Computed values

formula	symmetry	case	functional	remark	result	experiment
TaNi	P4/nmm	(001) surface, 17.3 Å film	HSE06	doubtful: it includes the strain energy of another functional's geometry	surface energy 3.63 J/m²	-
CdZn2O3	Cc	-	HSE06	-	energy of formation -1.34 eV per atom	-
SnGeSb4Te8	Pm	-	SevenNet-l3i5+D3(BJ) (machine-learned potential)	without LO-TO splitting	top optical phonon 172 cm⁻¹	-
Ag2CuSnSe4	I-4	neutral interstitial silver, 32-atom simulation cell, with respect to the elemental phases	r²SCAN+SOC	doubtful: it includes the strain energy of another functional's geometry	defect formation energy 0.20 eV	-
La4RhO7	C2/m	neutral H interstitial, 36-atom cell	r2SCAN	-	largest shift of a host atom 0.317 Å	-
ordered Sr4Te1.5Se1.5	C2/m	-	HSE06	-	density of states within about 0.4 eV of the Fermi level 0.179 states/eV per atom	-
CaMnFeSi2	I-4m2	-	HSEsol	-	density of states within about 0.4 eV of the Fermi level 0.362 states/eV per atom; spin polarisation near the Fermi level -11.41 %; largest spin moment on one atom 3.887 μB	-
monoclinic FeAsO4	P21/c	(001)-oriented surface, 11.0 Å slab	vdW-DF	not the ground state	net moment 0.72 μB per atom	-
CaScSe2	P4/nmm	-	vdW-DF-cx	-	density of states within about 0.2 eV of the Fermi level 0.366 states/eV per atom	-
Ba2Sr3Ca4	C2/m	neutral Sr vacancy (next to 3 Ba, 7 Ca and 2 Sr), 36-atom cell, from the pure elements	r2SCAN	-	defect formation energy 1.07 eV	-
Pb5SSe2Te2	C2/m	(010)-oriented surface, 4.4 Å slab	HSEsol	-	calculated smallest direct gap 1.905 eV	-
Sr6Sn2O	P21/c	-	HSE06	-	calculated widest gap near the Fermi level 0.418 eV; calculated gap between filled and empty levels 0.418 eV	-
high-pressure δ-V2O5	-	substitutional hafnium on the vanadium site, with 25% hafnium	evGW@r²SCAN	doubtful	calculated widest gap near the Fermi level 2.204 eV	undoped V2O5 (Pmmn): band gap 2.35 eV
NpO2F2	R-3m	-	HSE12s	-	calculated band gap 4.83 eV	-
Sr2PdPt3Sb4	P-4m2	neutral Pd-on-Sb antisite (site 3 of 3), 30-atom cell, from the pure elements	r²SCAN+SOC	doubtful: it includes the strain energy of another functional's geometry	defect formation energy 1.74 eV	-
BaAg2GeSSe3	P1	neutral selenium antisite on the sulfur site, 32-atom simulation cell, with respect to the elemental phases	r²SCAN+rVV10	doubtful: it includes the strain energy of another functional's geometry	defect formation energy 0.25 eV	-